Computed values

| crystal | symmetry | expt. | theory | remark | formation energy per atom [eV atom⁻¹] |
|---|---|---|---|---|---|
| VNbS4 | Pm, No. 6 | - | PBE+D3(BJ) | - | -1.06 |
| Ag6AlIn5O12 | P-31m, No. 162 | - | GGA-PBEsol | - | -1.25 |
| rutile MgF2 | P42/mnm, No. 136 | formation enthalpy = -1124.2 kJ/mol, or -3.8839 eV/atom (298 K) | DFT-LDA | - | -3.82 |
| CuZnS4 | P21/c, No. 14 | - | r²SCAN | - | -0.35 |
| LiTa2S4 | P-3m1, No. 164 | - | PBE+D3(BJ) | - | -1.36 |
| Hf2ZrTa3N6 | P3m1, No. 156 | - | PET-MAD-S 1.6 (machine-learned potential) | - | -1.62 |
| BaSrHfZrO6 | Cm, No. 8 | - | SevenNet-l3i5 (machine-learned potential) | - | -3.30 |
| Hf2NbWO8 | P1 | - | DFT-LDA | doubtful: it includes the strain energy of another functional's geometry | -3.15 |